First-principles data

| Crystal | Space group | System | Method | Result |
|---|---|---|---|---|
| ferroelectric LiTaO3 | R3c | Cd on Li's site | DD-RSH-CAM | distance from the Cd atom to its nearest neighbour, O (charge +1) 2.15 Å; displacement of the Cd atom from the lattice site (charge +1) 0.24 Å; distance from the Cd atom to its nearest neighbour, O (charge 0) 2.15 Å; displacement of the Cd atom from the lattice site (charge 0) 0.21 Å |
| rhombohedral BaTiO3 | R3m | Cd on Ba's site | DD-RSH-CAM | distance from the Cd atom to its nearest neighbour, O (charge +4) 2.29 Å; displacement of the Cd atom from the lattice site (charge +4) 0.69 Å; distance from the Cd atom to its nearest neighbour, O (charge +2) 2.32 Å; displacement of the Cd atom from the lattice site (charge +2) 0.53 Å; distance from the Cd atom to its nearest neighbour, O (charge 0) 2.29 Å; displacement of the Cd atom from the lattice site (charge 0) 0.60 Å |